{"formula": "amorphous InGaZnO4", "case": "O atom (bonded to 2 In and 2 Zn; 2.69 Å from the defect) at an O vacancy holding one H (charge -1; as H on metal; the missing O was bonded to 1 In and 2 Ga; nearest metals Ga at 1.5 Å, Zn at 1.6 Å, Zn at 2.3 Å, Ga at 2.5 Å and Ga at 3.0 Å)", "xc": "r²SCAN", "remark": "such values missed their lab check; a learned potential made the glass; metals trap two of the electrons, and in HSE06 such forms are almost never as stable as charge +1", "quadrupole coupling C_Q of ¹⁷O [MHz]": 2.49, "field-gradient asymmetry η": 0.76}